- CaGe2Cl6 (space group P21/c, monoclinic): r²SCAN+rVV10 V/N 27.2 Å³ per atom
- Ba2ZnO3 (space group C2/c): DFT (PBEsol) ΔHf -2.30 eV per atom
- Ti6Nb17WO36 (space group P1, triclinic): r²SCAN+U (remark: the magnetic order is undecided) largest local moment 0.49 μB, μ0M 0.01 T, E(lowest non-FM order) − E(FM) 0.0 meV per magnetic atom
- Y2ZrO5 (space group Pnma, orthorhombic): r2SCAN meta-GGA bulk modulus B0 187 GPa
- Ti2ZnC (space group P63/mmc): DFT-LDA net spin moment 0.00 μB/atom
- LiRhAl2 (space group Fm-3m, cubic): r2SCAN meta-GGA ΔHf -0.74 eV per atom
- Zr2ZnAl3 (space group R-3m, rhombohedral): r2SCAN meta-GGA (remark: 45% if the elements aren't told apart) percentage area of the main crystallographic form in the equilibrium habit 24 %
- Te2SeO7 (space group Pmn21), orbitals: O Se Te: r²SCAN+D3 calculated smallest direct bandgap minus fundamental bandgap of an isolated layer 0.23 eV, single-layer E_vac − E_VBM (E_vac − EF for a metal) 8.50 eV, work function difference ΔΦ between the two faces of a free-standing layer 0.00 eV, calculated bulk-to-monolayer band-gap widening 0.07 eV, net sheet magnetisation of a free-standing layer 0 μB per nm²
- K2Li2SnTe4 (space group Ibam, orthorhombic): r²SCAN+rVV10 net spin moment 0.00 μB/atom
- Cd2SnAs4 (space group Pnma, orthorhombic): HSE06 hybrid DFT calculated direct band gap 0.76 eV
- UHf4C5 (space group R-3m): r2SCAN meta-GGA elongation of the equilibrium crystal habit 1.01, degree of flatness of the equilibrium particle shape 1, weighted surface energy of the Wulff shape 1.71 J/m^2, formation energy at a particle size of 5 nm -0.704 eV per atom, Wadell sphericity of the Wulff polyhedron 0.81
- SrS3 (strontium trisulfide) (space group Aea2, orthorhombic): r2SCAN meta-GGA net spin moment 0.00 μB/atom